Rh(111) (clean surface), surface Rh atom (bonded to 9 Rh, and to Si of the adsorbate; 0.1 Å above the adsorbate-free surface's top heavy atom) beside reacted SiCl4 (split into Cl3Si (on Rh) and Cl (on Rh)), coverage 1.01 × 10¹⁴ cm⁻² by RPBE ΔSCF on r²SCAN+rVV10 geometries (remark: its lab check passed, but had no case like this; other products may be lower) => core-level Rh 3d5/2 binding energy (from the Fermi level, calibrated to one measured line) 307.18 eV, core-level Rh 3d5/2 binding-energy shift (relative to the substrate's own line) -0.04 eV